r²SCAN+rVV10 gives a surface Zr atom (bonded to 6 O, and to O of the adsorbate; 1.1 Å below the adsorbate-free surface's top heavy atom) beside the adsorbed product of the step O-Hf(NEtMe)3* + H2O → O-Hf(NEtMe)2(OH)* + HNEtMe (earlier: Hf(NEtMe)4 binds at O-H and loses NEtMe as HNEtMe) on surface-hydroxylated m-ZrO2(001) (7.5 OH_br/nm²) (0.93 nm⁻² coverage) (remark: the product may have lower forms) a minimum bond distance r_min(Zr–O) of 2.02 Å, a largest bond length d(Zr–O) of 2.32 Å and a Zr–O bond length to the adsorbate of 2.30 Å.